| crystal | space group | functional | energy of formation [eV/atom] | measured |
|---|---|---|---|---|
| pre-perovskite PbTiO3 | - | r2SCAN+rVV10 | -2.58 | PbTiO3 (macedonite, P4mm): formation enthalpy = -1198.7 kJ/mol, or -2.4847 eV/atom (298.15 K) |
| BiCuO2 | P21/m | vdW-DF3-opt2 | -1.01 | - |